Computed values

crystal; space group; theory; result
Sc3CoGe3; C2/m; r²SCAN; formation energy -0.8 eV/atom
Mo15S19; P63/m; r²SCAN; "states at the Fermi level per eV per atom of its element (Mo 4d) 0.80; states at the Fermi level per eV per atom of its element (S 3p) 0.27"